Calculated properties

compound; symmetry; case; functional; remark; result
WTe2O8; P-3m1; -; r2SCAN+rVV10; doubtful; cell volume per atom 12.6 Å3/atom
Nb3V3C5N; P4/mmm; -; mTASK; -; density of states within about 0.4 eV of the Fermi energy 0.521 states/eV per atom
AlB4N3P2; Imm2; -; DFT-HSE06; -; theoretical electronic band gap 1.76 eV
Ca3Sc2O6; I4/mmm; at a pressure of 6 GPa; DFT (LDA); -; theoretical Eg^dir 2.886 eV